DFT results

Calculations on the TaAs(001)/MgPd(110) interface with r²SCAN+rVV10 (remark: the work of separation and contact potential missed their lab checks) yield a work of separation of 1.41 J/m² and a contact potential of 0.12 eV.
Calculations on the TaP(001)/MgGeN2(100) interface with r²SCAN+rVV10 (remark: this method failed a lab check: work of separation) yield a work of separation of 1.55 J/m².
Calculations on the NbP(001)/Pt5Se4(001) interface with r²SCAN+rVV10 (remark: the work of separation and contact potential missed their lab checks) yield a work of separation of 1.43 J/m² and a contact potential of -0.75 eV.
Calculations on RuAl(110) on ζ-Fe2N-type Mo2C(101) with r²SCAN+rVV10 yield a work of separation of 4.06 J/m², a work of adhesion (at most twice the metal's surface energy) of 4.06 J/m² and a contact angle of 60 degrees.
Calculations on P213 PdGa(110) on P3121 GeO2(10-11) with r²SCAN+rVV10 (remark: this method failed a lab check: work of separation) yield a work of separation of 1.33 J/m².
Calculations on P3121 GeO2(10-10) on I4/mmm Rb2HgO2(110) with r²SCAN+rVV10 yield a work of separation of 1.34 J/m² and an interface dipole of 3.28 eV.
Calculations on F-43m ScNiSb(100) on P63/mmc SrAgP(10-10) with r²SCAN+rVV10 yield a work of separation of 1.45 J/m² and an interface dipole of 0.28 eV.
Calculations on the NbP(001)/Zr9S2(001) interface with r²SCAN+rVV10 (remark: the work of separation and contact potential missed their lab checks) yield a work of separation of 3.61 J/m² and a contact potential of 0.93 eV.